DFT results

Formula & Space group & System & Theory & Remark & top zone-centre optical mode [cm⁻¹] \\
\hline
BaFBr & Pnma & - & GGA-PBEsol & without LO-TO splitting & 273 \\
CaGaGePt$_{2}$ & I4mm, tetragonal & - & GGA-PBEsol & without LO-TO splitting & 262 \\
La$_{2}$Mn$_{2}$O$_{3}$S$_{2}$ & I4/mmm, tetragonal & in the La$_{2}$Fe$_{2}$O$_{3}$S$_{2}$ lattice & r²SCAN & without LO-TO splitting & 562 \\
Ca$_{2}$Ge$_{2}$NiPt & P$\bar{4}$m2, tetragonal & - & HSE & without LO-TO splitting & 217 \\
Li2HgSe2 & I4/mmm & - & GGA-PBEsol & without LO-TO splitting & 253 \\
ErKS$_{2}$ & R$\bar{3}$m, rhombohedral & - & GGA-PBEsol & not the ground state; without LO-TO splitting & 259 \\
Ca$_{6}$FNPbSn & F$\bar{4}$3m, cubic & - & SevenNet-0 (machine-learned potential) & without LO-TO splitting & 377 \\
LaZnGa & P63/mmc & - & PET-OMat-S (machine-learned potential) & without LO-TO splitting & 189 \\